Computed values

Na₃Ba₃PBi₂ (space group P6̄2m, no. 189), (101̄0) slab, 14.5 Å thick film by r2SCAN → E_vac − E_CBM 2.32 eV
RbAu₂PSe₄ (space group I222, no. 23), (0 1 0) slab, 12.0 Å thick film by PBEsol+D3(BJ) → E_vac − E_CBM 3.40 eV
SrMgSn (space group Pnma, no. 62), (0 1 0) slab, 7.3 Å thick film by HSEsol → E_vac − E_CBM 3.47 eV
Na4OI2 (space group I4/mmm), (100) surface, 4.6 Å film by HISS → E_vac − E_CBM 1.83 eV
Sn4Ge4Se5Te3 (space group Pm), sheet, 1 layer by HSE06 (remark: doubtful) → E_vac − E_CBM 3.50 eV
Cu₂GaAsSe₄ (space group I4̄2m, no. 121), (1 0 0) slab, 5.7 Å thick film by N12-SX → E_vac − E_CBM 5.66 eV
MnSn2O2Cl2 (space group C2/m), sheet, 2 layers by LDA (remark: not the ground state) → E_vac − E_CBM 4.18 eV
Cu₂SiSSe₂ (space group Cmc2₁, no. 36), (1 0 0) slab, 11.4 Å thick film by LDA → E_vac − E_CBM 3.68 eV
W₂Mo₃S₄Se₆ (space group Cm, no. 8), nanosheet, 2 ML by r2SCAN+D3(BJ)-ATM (remark: doubtful) → E_vac − E_CBM 4.02 eV
WMo₂S₅Te (space group Cm, no. 8), nanosheet, thickness 1 layer by r2SCAN+D3(BJ) (remark: doubtful) → E_vac − E_CBM 3.71 eV
wurtsalt ZnZrN₂ (space group P3m1, no. 156), (112̄0) slab, 9.8 Å thick film by PBEsol → E_vac − E_CBM 2.27 eV
RaCd₂P₂ (space group P3̄m1, no. 164), (112̄0) slab, 8.8 Å thick film by HSE06 → E_vac − E_CBM 2.86 eV
RbAgS₃, (001) thin film, thickness t ≈ 10 Å (ordered-cell indices) by LDA → E_vac − E_CBM 3.43 eV
CaMgS2 (space group Cmcm), (001) surface, 16.4 Å film by PBEsol → E_vac − E_CBM 2.09 eV
KGeO₆I (space group P312, no. 149), (112̄0) slab, 7.6 Å thick film by PBEsol → E_vac − E_CBM 5.81 eV
SnGeSeTe (space group R3m), (010) surface, 4.2 Å film by HSE06 → E_vac − E_CBM 3.69 eV